{"formula": "rhombohedral Nb3V3Pt2", "sg": "R32", "case": "(10-10) face, 4.0 Å thick film", "xc": "r²SCAN", "nearest-neighbor distance averaged over all atoms [angstrom]": 2.433, "film thickness (nucleus to nucleus) [angstrom]": 3.067, "closest atom–atom distance [angstrom]": 2.255}
{"formula": "tetragonal WNi3Zn2", "sg": "P4/mmm", "case": "(110) face, 7.5 Å thick film", "xc": "r²SCAN", "nearest-neighbor distance averaged over all atoms [angstrom]": 2.470, "film thickness (nucleus to nucleus) [angstrom]": 5.898, "closest atom–atom distance [angstrom]": 2.414}